Simulation summary

Calculations on the reaction Mo(N(CH3)2)4(NH3)* → Mo(HN(CH3)2)(N(CH3)2)3(NH2)* on Mo/N-terminated β-Mo2N(001) with r2SCAN+rVV10//rev-vdW-DF2 (remark: this method puts whole depositions too far uphill; may include the slab's own magnetism) yield a surface reaction energy ΔE, each adsorbate in its own cell of -1.17 eV.
Calculations on HCN/ε-TaN(10-11) (N-terminated surface) with detailed balance with unit sticking on RPBE//rev-vdW-DF2 (remark: the same calculation in rev-vdW-DF2 missed its lab check on binding energies) yield a base-10 logarithm of the desorption rate constant in s⁻¹ at 200 °C of -8.3, a base-10 logarithm of the desorption rate constant in s⁻¹ at 300 °C of -3.8 and a base-10 logarithm of the desorption rate constant in s⁻¹ at 400 °C of -0.7.
Calculations on a two-atom system of uncharged Pd and Te in free space (lowest-lying state found, classical elastic scattering, repulsive part of the interaction, vs. relative kinetic energy) with scalar-relativistic MP2 (remark: not checked against measurements) yield a diffusion cross-section Q⁽¹⁾ at E = 100 eV of 5.31 Å².
Calculations on an O atom (bonded to 2 In and 1 Zn; 2.75 Å from the defect) at an O vacancy (charge +2; the missing O was bonded to 1 Ga and 2 Zn; nearest metals Zn at 2.0 Å, Ga at 2.1 Å, Zn at 2.3 Å, In at 3.5 Å and Ga at 3.6 Å) in amorphous In-Ga-Zn-O (In:Ga:Zn = 4:2:3) with r²SCAN (remark: such values missed their lab check; a learned potential made the glass) yield a ¹⁷O QCC (C_Q) of 4.16 MHz and an electric-field-gradient (EFG) asymmetry η of 0.78.
Calculations on the recoil ejection of SiF2 from the surface of Si0.5Ge0.5(100)-(2×1), with one H on each dimer atom, then modified (added HF: 1.6 per nm²) (kick along the outward normal to the group SiF2 as a whole, which has 1 Si-Si and 1 Si-Ge bonds to the surface and whose Si lies 1.45 Å below the highest atom, 1.22 nm² cell at 0 K, one trajectory after a recoil of 4.909 eV) with r2SCAN molecular dynamics yield a vertical displacement of SiF2 at 464.8 fs of 3.50 Å.
With PBEsol, we obtain for Y-doped monoclinic ZrO2 (P21/c) with 6.25% of cation sites doped, charge-compensating O vacancies on 1.56% of O sites and uncompensated O vacancies on a further 3.12% (stress-free, Zr30Y2O61 SQS supercell, one configuration) (remark: not checked against measurements) a mean static dielectric constant at fixed strain of 20.5, a mean high-frequency relative permittivity of 5.72, a smallest principal value of ε_r^S (static) of 17.2, an ε_2^S (static, ε_1^S ≤ ε_2^S ≤ ε_3^S, principal values) of 21.1 and a largest principal static relative permittivity ε^S of 23.3.
Calculations on trisilylamine adsorbed on 4H-SiC(0001), with one H on each top Si atom (undissociated, 1.02 molecules/nm²) with HSE06-D3//r2SCAN+rVV10 (remark: not checked against measurements) yield an adsorption energy, negative when adsorption is favourable of -0.56 eV.
Calculations on the Al_i defect in Al2Sc (space group Fd-3m, No. 227) with RPBE (remark: the same calculation in r2SCAN missed its lab check on diffusion in compounds; a lower path may exist) yield a migration barrier E_m of 0.13 eV, a diffusion activation energy Q, E_f + E_m, stoichiometric composition at 300 °C of 3.71 eV and a migration barrier E_m (reference: lowest metastable intermediate on the minimum-energy path) of 0.06 eV.
Calculations on breakdown of CH3NH2 already adsorbed on Hf/N-terminated HfN(100) into CH3* and NH2* with harmonic transition-state theory on rev-vdW-DF2 (remark: this method missed its lab check on barriers; the program warned about an electronic state) yield a log10 of the forward rate constant in s⁻¹ at 200 °C of -1.5, a log10 of the forward rate constant in s⁻¹ at 300 °C of 1.1, a log10 of the forward rate constant in s⁻¹ at 400 °C of 3.0, a log10 of the backward rate constant in site⁻¹ s⁻¹ at 300 °C and unit coverages of -9.3 and a log10 of the probability of reaction per surface impingement from the gas at 300 °C of -5.3.
With r2SCAN+rVV10, we obtain for an N atom (bonded to N and C) of gaseous 1,3-diisopropyltriazene (Htriaz) (in the isolated-molecule limit) an internuclear distance of the nitrogen-nitrogen bond of 1.25 Å and a N–C bond length of 1.47 Å.
Calculations on the Y_In defect in ZnInGaO4 (space group R3m, No. 160) (ordered approximant, zero net defect charge) with r²SCAN yield a distance of the yttrium atom from its nominal lattice position of 0.14 Å.
With ωB97M-V/SMD//B3LYP-D4, we obtain for the aq. reaction producing SiF3(SiH3) + H2 from HF + SiHF2(SiH3) (1 M in pure H2O, no dissociation, no explicit solvent waters) (remark: checked against only a few measurements; the continuum hydrates HF too weakly) a change in Gibbs energy on reaction at 25 °C of -122.0 kJ/mol and an E_el(products) − E_el(reactants) of -117.6 kJ/mol.
With rev-vdW-DF2, we obtain for an adlayer of dmap on Si-terminated NiSi2(111) (1.54 nm² cell, dmap: 1-dimethylamino-2-propoxide) (remark: not checked against measurements) an average formation energy ΔE_form per adsorbed species at 0.7 adsorbates/nm², with gaseous CH4, H2O, NH3 and H2 as references of 2.63 eV, an average formation energy ΔE_form per adsorbed species at 1.3 adsorbates/nm², with gaseous CH4, H2O, NH3 and H2 as references of 2.62 eV, an average formation energy ΔE_form per adsorbed species at 2.0 adsorbates/nm², with gaseous CH4, H2O, NH3 and H2 as references of 2.60 eV, an average formation energy ΔE_form per adsorbed species at 2.6 adsorbates/nm², with gaseous CH4, H2O, NH3 and H2 as references of 2.83 eV, an average formation energy ΔE_form per adsorbed species at 3.3 adsorbates/nm², with gaseous CH4, H2O, NH3 and H2 as references of 2.98 eV and an average formation energy ΔE_form per adsorbed species at 3.9 adsorbates/nm², with gaseous CH4, H2O, NH3 and H2 as references of 3.33 eV.
Calculations on Mg migration by the vacancy mechanism in CuAl2 (space group I4/mcm) (on Al's site, paired with a vacancy of Al) with PBEsol on r2SCAN geometries (remark: the same calculation in r2SCAN missed its lab check; an upper bound) yield an extrinsic diffusion activation energy (fixed vacancy concentration) of 0.48 eV.
With RPBE on rescaled PBEsol geometries, we obtain for adsorbed atomic Cl on the (111) surface of Cu (space group Fm-3m) (unreconstructed, with the A step (close-packed, with a square microfacet), on the vicinal (557) surface with terraces 12.4 Å wide, one Cl per 7.6 Å of step, with Cl at the step, bonded to 2 Cu of the step's edge) (remark: not checked against measurements) a relative energy ΔE with respect to the most favorable terrace site of -0.38 eV.
With r²SCAN, we obtain for an interstitial O2 molecule in amorphous In-Ga oxide (In:Ga = 2:1) (at a site beside a void where it rests at charge 0 as a triplet O2 molecule, with O bonded to In at 2.40 Å, and O bonded to In at 2.63 Å, Fermi level at the conduction band minimum, against O2 gas) (remark: a learned potential made the glass; not checked against measurements, and a related check on crystals missed; without dispersion; one site in one model) an energy of formation for charge state 0 of 1.02 eV, an energy of formation for charge state -1 of 0.03 eV and an energy of formation for charge state -2 of -0.18 eV.
Calculations on the reaction OH* + CF3COOH → O2CCF3* + H2O (surface group's replacement) on hydroxylated monoclinic HfO2(-111) with 2.3 terminal and 2.3 bridging OH/nm² (surface supercell of 1.31 nm²) with HSE06-D3(BJ)//r2SCAN+rVV10 (remark: not checked against measurements; a barrierless path may exist; a higher saddle may lie on the way; the saddle covers only a later part of the step; the saddle may be that of another motion) yield an activation energy from the start of the reaction path of 0.01 eV, a transition-state energy relative to the separated reactants of -1.77 eV, an energy barrier of the reverse surface reaction, from adsorbed products of 0.30 eV and an overall kinetic barrier for reaction and desorption (largest cumulative climb between any state and a later one) of 1.13 eV.
Calculations on the reaction MoCl5 → MoCl4* + Cl* at a full inhibitor layer of N,N-dimethylaniline (bound by PhNMe2 → C8H10N* + ½ H2; 2.0 per nm²), less one molecule per cell, on pristine Mo(110) (supercell area of 1.54 nm²) with r2SCAN+rVV10 (remark: not checked against measurements; other bonds change too) yield a ΔE_r for forming the adsorbed products from the non-interacting reactants of -7.68 eV.
Calculations on [Ni(C6H4O2)2(H2O)2]²⁻(aq) (octahedral, triplet, ligand bound by 4 phenolic O; ligand, in any protonation state: catecholate) with B3LYP-D4/C-PCM with no outer waters yield a shortest bond length from Ni to the ligand's phenolic O of 2.021 Å, a longest bond length from Ni to the ligand's phenolic O of 2.067 Å, a d_min(Ni–OH2) of 2.195 Å and a max. nickel–water bond length r(Ni–O_w) of 2.374 Å.
With ωB97M-V//ωB97X-D3(BJ), we obtain for dissociative ionization of gaseous C2H5F by electron impact to give CH2F + CH3⁺ + 2 e⁻ (parent molecule: fluoroethane) a thermochemical onset at 0 K of 13.68 eV.
Calculations on SiF3N(CH3)2/t-WSi2(112) (Si-terminated) with rev-vdW-DF2 (remark: this method missed its lab check) yield a surface binding energy of the adsorbate, E_b (negative if bound) of -0.84 eV and a formation energy w.r.t. CH4(g), NH3(g), SiH4(g), HF(g) and H2(g) of -3.41 eV.
With PBE0-D3(BJ)/SMD//B3LYP-D4 with no outer waters, we obtain for ligand substitution in water (C6H4O2²⁻ + [In(H2O)6]³⁺ ⇌ [In(C6H4O2)(H2O)4]⁺ + 2 H2O) (ligand, in any protonation state: catecholate) (remark: the same calculation in ωB97M-V/SMD missed its lab check; the method's mean absolute error on like measurements is 8.8 log units) a log10 of the association constant at 25 °C of 38.5.
With HSE06 on r2SCAN+rVV10 geometries, we obtain for the tetragonal polymorph of HfO2 (P42/nmc) with 6.25% of its cation sites taken by In and 6.25% by Nb (stress-free, Hf28In2Nb2O64 SQS supercell, one configuration) (remark: not checked against measurements; the tetragonal cell is distorted, and is tetragonal only on average) a calculated band gap (counting any defect levels) of 4.71 eV.
With r²SCAN, we obtain for La3Sn7 (space group Cmmm, No. 65) (r2SCAN-relaxed structure, a < c < b) a product of bulk resistivity and electron mean free path for current along a, with constant mean free path of 20.0 ×10⁻¹⁶ Ω m², a ρ₀λ product along b (constant mean free path approximation) of 31.7 ×10⁻¹⁶ Ω m², a c-axis ρ₀λ figure of merit in the constant-mean-free-path approximation of 23.7 ×10⁻¹⁶ Ω m² and a resistivity times electron mean free path (same λ for all states, from the directional mean of the conductivity) of 24.2 ×10⁻¹⁶ Ω m².